{"formula": "orthorhombic AlInO4Zn", "sg": "No. 63", "case": "fluorine substitutional on oxygen", "xc": "a hydrogen-like model (on r²SCAN's band mass)", "remark": "a hydrogen-like estimate", "deepest defect level from the nearest band edge (HSE06) [eV]": 0.03, "EC − ED of the dopant (HSE06) [eV]": 0.03}
{"formula": "TiWB2", "sg": "Amm2", "xc": "r2SCAN meta-GGA", "density [g/cm^3]": 10.27, "energy above the lowest-energy combination of other phases [meV/atom]": 11, "crystal binding energy relative to isolated atoms [eV/atom]": 7.08, "D(EF) [per eV per atom]": 0.18}